Computed values

Task: estimate the DFT (PBE) result for TiTa₈AlC₆ (P-6m2, no. 187).
Answer: magnetic moment per atom 0.02 μ_B/atom